First-principles data

r2SCAN+DMFT on the frontier bands at 600 K, paramagnetic gives hollandite-type KV4O8 (bands: r2scan, kelvin: 600) a paramagnet's gap by DMFT on the frontier bands of 0.0 eV and a paramagnet's lasting local moment along one axis by DMFT on the frontier bands of 1.1 μB.
r2SCAN+DMFT on the frontier bands at 600 K, paramagnetic predicts that Ru2O5 in C2/c (bands: r2scan, kelvin: 600) has a paramagnet's gap by DMFT on the frontier bands of 0.0 eV.
r2SCAN+DMFT on the frontier bands at 600 K with U = 3.8 eV and J = 0.52 eV, paramagnetic predicts that Ruddlesden–Popper Sr3V2O7 (u: 3.8, j: 0.52, bands: r2scan, kelvin: 600) has a paramagnet's gap by DMFT on the frontier bands of 0.0 eV and a paramagnet's lasting local moment along one axis by DMFT on the frontier bands of 0.8 μB.
r2SCAN+DMFT on the frontier bands at 600 K, paramagnetic gives cubic SrVO3 (bands: r2scan, kelvin: 600) a paramagnet's gap by DMFT on the frontier bands of 0.0 eV.
r2SCAN+DMFT on the frontier bands at 600 K with U = 2.2 eV and J = 0.19 eV, paramagnetic predicts that Li2RhO3 in C2/m (u: 2.2, j: 0.19, bands: r2scan, kelvin: 600) has a paramagnet's gap by DMFT on the frontier bands of 0.0 eV and a paramagnet's lasting local moment along one axis by DMFT on the frontier bands of 0.8 μB.